Computed values

Q: What does r2SCAN shifted to the HSE06 gap give for Sr3SmRhO6 (space group R-3c, No. 167) (remark: 4f levels left out)?
A: The photon energy at which the direct absorption coefficient reaches 1 μm⁻¹ is 4.06 eV, the calculated offset of the absorption onset above the band gap is 0.11 eV, the photon energy at which the direct absorption coefficient reaches 10 μm⁻¹ is 4.30 eV, the absorption coefficient at 589 nm from direct transitions is 0.00 per μm and the ideal solar cell efficiency η (thickness L = 0.5 μm, direct absorption) is 0.0 %.

Task: estimate the DFT-r2SCAN result for Sr2Cu3AlGe4 (space group P-4m2).
Answer: Sr 4d partial density of states at the Fermi level per eV per Sr atom 0.23, Cu 3d partial density of states at the Fermi level per eV per Cu atom 0.14, Al 3p partial density of states at the Fermi level per eV per Al atom 0.077, Ge 4s partial density of states at the Fermi level per eV per Ge atom 0.030 and Ge 4p partial density of states at the Fermi level per eV per Ge atom 0.42